Formula & System & Method & Remark & C 1s XPS binding energy referred to the vacuum level of the surface before adsorption and calibrated to a single measured peak [eV] \\
\hline
β-Si3N4(0001) with 6.0 NH2 and 6.0 NH per nm² & C atom (in C5HF6O2, which has no bond to the surface; bonded to 3 F and C; one of 2 alike) of reacted hexafluoroacetylacetone (enol) (split into C5HF6O2 (with no bond to the surface) and H (on N)), coverage 0.67 per nm² & r²SCAN ΔSCF on r²SCAN+rVV10 geometries & its lab check passed, but had no case like this; other products may be lower & 295.96 \\